Calculated properties

* NbN in Fm-3m, #225: WC DOS near EF (about ±0.2 eV) 0.453 states/eV per atom, mean Fermi velocity ⟨vF⟩ 8.704 10⁵ m/s
* CoAl in P6_3/mmc, #194: LDA DOS near EF (about ±0.2 eV) 1.003 states/eV per atom, mean Fermi velocity ⟨vF⟩ 3.067 10⁵ m/s, degree of spin polarisation around EF -13.65 %, largest local magnetic moment (spin contribution) 0.390 Bohr magnetons
* VSi3 in Pm-3n, #223: PBEsol DOS near EF (about ±0.2 eV) 0.601 states/eV per atom, largest local magnetic moment (spin contribution) 1.038 Bohr magnetons
* WTi4C5 in R-3m: PBE DOS near EF (about ±0.2 eV) 0.240 states/eV per atom
* AgGaSSe, sheet: PBEsol DOS near EF (about ±0.2 eV) 0.682 states/eV per atom, average in-plane Young's modulus of the sheet 22.56 N/m
* layered LiNiO2 in R-3m, #166: WC DOS near EF (about ±0.2 eV) 0.594 states/eV per atom, mean Fermi velocity ⟨vF⟩ 1.644 10⁵ m/s, degree of spin polarisation around EF 99.98 %, largest local magnetic moment (spin contribution) 0.770 Bohr magnetons
* RuCoAl2 in Fm-3m, #225: PBE DOS near EF (about ±0.2 eV) 0.516 states/eV per atom, mean Fermi velocity ⟨vF⟩ 4.677 10⁵ m/s, VRH shear modulus G 112.1 GPa, modulus of elasticity (Hill average) 281.2 GPa, elastic constant C11 321.8 GPa, elastic constant C12 125.1 GPa
* Hf2ZrTiN4 in R3m, #160, +1.5% uniaxial strain along [11-20], other dimensions held: PBE DOS near EF (about ±0.2 eV) 0.318 states/eV per atom
* Zr2TlC in P6_3/mmc, #194: revTPSS DOS near EF (about ±0.2 eV) 0.287 states/eV per atom
* MgCuO2 in P4mm, #99: rev-vdW-DF2 DOS near EF (about ±0.2 eV) 0.180 states/eV per atom, mean Fermi velocity ⟨vF⟩ 6.391 10⁵ m/s
* Ti4CN in I-4m2, #119, -2% uniaxial strain along [100]: PBEsol DOS near EF (about ±0.2 eV) 0.513 states/eV per atom, strain energy Es 6.851 meV/atom, applied uniaxial stress (σ > 0 for tension) -8.383 GPa
* VWCrN3 in P3m1, #156: r2SCAN+rVV10 DOS near EF (about ±0.2 eV) 0.625 states/eV per atom
* WTaS2Te2, sheet: PBEsol DOS near EF (about ±0.2 eV) 0.623 states/eV per atom
* MnNiSSe in Pmc2_1, #26: RPBE DOS near EF (about ±0.2 eV) 0.398 states/eV per atom, degree of spin polarisation around EF 84.76 %, largest local magnetic moment (spin contribution) 3.367 Bohr magnetons
* AsTe in Fm-3m, #225, +2.4% uniaxial strain along [111]: WC (remark: doubtful) DOS near EF (about ±0.2 eV) 0.583 states/eV per atom, mean Fermi velocity ⟨vF⟩ 14.18 10⁵ m/s
* HfCrN2 in P-3m1, #164: PBE DOS near EF (about ±0.2 eV) 0.289 states/eV per atom, mean Fermi velocity ⟨vF⟩ 4.484 10⁵ m/s, degree of spin polarisation around EF 33.10 %, largest local magnetic moment (spin contribution) 2.163 Bohr magnetons